Q: What does LDA give for F6 Sr1 V1 Zn1 (P312)?
A: The magnetic moment is 0.3 μB per atom.

Q: What does LDA give for B2 TiCo (+2.25% shear strain between [001] and [110])?
A: The magnetic moment is 0.0 μB per atom.

Q: What does LDA give for Zr2VIn (P4/mmm) (on the lattice of Zr2TaIn) (remark: doubtful)?
A: The magnetic moment is 0.0 μB per atom.

Task: estimate the SCAN+rVV10 result for In1 Ni2 Sn1 (P4/mmm) (on the lattice of PdNi2Sn).
Answer: magnetic moment 0.0 μB per atom

Task: estimate the LDA result for As2 Mn1 Rh1 Sr1 (F222).
Answer: magnetic moment 0.0 μB per atom

Task: estimate the LDA result for BaIrF6 (R-3m) (-0.75% biaxial strain in the (11-20) plane).
Answer: magnetic moment 0.1 μB per atom

Q: What does PBEsol give for Mg1 O3 V1 (Cmcm) (+1.6% biaxial strain in the (100) plane, other dimensions held)?
A: The magnetic moment is 0.2 μB per atom.

Q: What does MS0 give for Mo1 Ru1 (Pm-3m)?
A: The magnetic moment is 0.5 μB per atom.

Q: What does LDA give for Ru2 V1 Zr1 (P4/mmm)?
A: The magnetic moment is 0.0 μB per atom.

Task: estimate the PBEsol result for Heusler Co$_{2}$FeIn.
Answer: magnetic moment 1.3 μB per atom

Task: estimate the PBEsol result for F6 Li1 Mo1 Tl1 (P312).
Answer: magnetic moment 0.2 μB per atom

Q: What does r²SCAN give for N3 Nb1 V1 Zr1 (P6$_{3}$22)?
A: The magnetic moment is 0.1 μB per atom.